Computed values

crystal  space group  functional  energy of mixing from CdSiAs2 and CdSiSb2 in the I-42d structure [meV/atom]
CdSiSbAs  I212121  DFT-LDA  24.49